Crystal; Functional; Result
Ca₄Sb₂O(001) [I4/mmm]/LiC(101) [Immm] interface; r²SCAN+rVV10 with HSE06 band edges; "barrier height for holes going from Ca₄Sb₂O to LiC 2.85 eV; barrier height for electrons going from LiC to Ca₄Sb₂O -0.432 eV"
LiI(100) [Fm-3m]/Ca₃BiN(100) [Pm-3m] interface, coincidence cell 2; r²SCAN+rVV10 with HSE06 band edges; "barrier height for holes going from LiI to Ca₃BiN -3.62 eV; barrier height for electrons going from Ca₃BiN to LiI 0.635 eV"